RPBE predicts that the manganese iridium germanide MnIrGe₂ (P6/mmm, hexagonal) (remark: doubtful: it includes the strain energy of another functional's geometry) has an E_f of 0.0 eV per atom.